Calculated properties

## Cu adatom at a close-packed step on Cu(100) with W at alternate step-edge sites
RPBE results
remark: the same calculation in r2SCAN+rVV10 missed its lab check on metal adatoms; the added element's arrangement is assumed
adatom adsorption energy at the lower step edge, referenced to the isolated atom (negative if bound): -2.999 eV

## a single Ru adatom at a close-packed step of Ir(100)
PBEsol results
remark: the same calculation in r2SCAN+rVV10 missed its lab check on metal adatoms; functionals disagree on its spin
adatom adsorption energy at the lower step edge, referenced to the isolated atom (negative if bound): -7.328 eV